First-principles data

## (110) cubic ZrNiCuAl surface (space group F-43m, no. 216), t_film = 6.5 Å
HSE results
DOS near EF (about ±0.2 eV): 0.437 states/eV per atom

## (110) tetragonal Au2AgZn surface (space group P4/mmm, no. 123), t_film = 4.2 Å
GGA-PBEsol results
DOS near EF (about ±0.2 eV): 0.264 states/eV per atom